First-principles data

compound & symmetry & method & cell volume per atom [Å³ per atom] \\
\hline
STi3 & Cmcm, No. 63 & r2SCAN & 15.0 \\
Ir8Ta & I4/mmm, No. 139 & SevenNet-l3i5 (machine-learned potential) & 14.8 \\